DFT results

- a free-standing (001) film of 6 cation layers cut from polar orthorhombic (Pca21) ZrO2, polar axis c, 1×2 cell, with 2 × (OH⁻ added on the positive face and H⁺ added on the negative face), doped with 1 Ta for Zr and 1 N for O per 53 Å² cell, dopants in the middle layers: r2SCAN+rVV10 (remark: not checked against measurements) shortest interatomic distance between Ta and N 1.97 Å, change in bond vectors far from the dopant atoms (mean) 0.02 Å